DFT results

r2SCAN ΔSCF on r2SCAN+rVV10 geometries run on amorphous InGaZnO4 with 6.9 OH per nm², surface Zn atom (bonded to 4 O, and to O of the adsorbate; 2.5 Å below the adsorbate-free surface's top heavy atom) beside reacted CO2 (turned into CHO3 (with OH from the slab, on In and Zn)), coverage 0.86 per nm² (remark: its lab check passed, but had no case like this; one small patch, and a learned potential made the glass; the surface is metastable, as it has a lower form; other products may be lower) finished: Zn 2p3/2 binding energy shift relative to the substrate peak = 0.16 eV, initial-state contribution to the Zn 2p3/2 core-level shift relative to the substrate peak = -0.17 eV, final-state component of the Zn 2p3/2 CLS (referenced to the substrate line) = 0.33 eV
r2SCAN ΔSCF on r2SCAN+rVV10 geometries run on clean wurtzite ZnO(10-10), surface Zn atom (bonded to 3 O, and to N of the adsorbate; 0.1 Å above the adsorbate-free surface's top heavy atom; one of 3 alike) beside the adsorbed product of the step Hf(NMe2)3* → Hf(NMe2)2* + NMe2* (earlier: Hf(NMe2)4 dissociates at its bond to NMe2), coverage 0.75 per nm² (remark: its lab check passed, but had no case like this; the product may have lower forms) finished: Zn 2p3/2 binding energy shift relative to the substrate peak = 0.31 eV, initial-state contribution to the Zn 2p3/2 core-level shift relative to the substrate peak = 0.33 eV, final-state component of the Zn 2p3/2 CLS (referenced to the substrate line) = -0.02 eV